Crystal & Symmetry & Theory & E_form [eV/atom] \\
\hline
Ti4CoAu & #123 & MACE-MPA-0 (machine-learned potential) & -0.3 \\